Si(001)-(2×1) with SB steps having rebonded edges and H passivation away from the reaction site, reaction SiH4(g) → SiH3* + H* (dissociative adsorption) at the two atoms of the upper terrace's last dimer (bare Si and bare Si), surface supercell of 4.73 nm²; r2SCAN+rVV10; ZPE(TS) − ZPE(adsorbed state): 0.00 eV; zero-point vibrational energy (ZPVE) correction to the TS energy, relative to the separated reactants: 0.02 eV; zero-point correction to E_ads before reaction: 0.02 eV; change in the product's energy relative to the separated reactants on including ZPE: 0.05 eV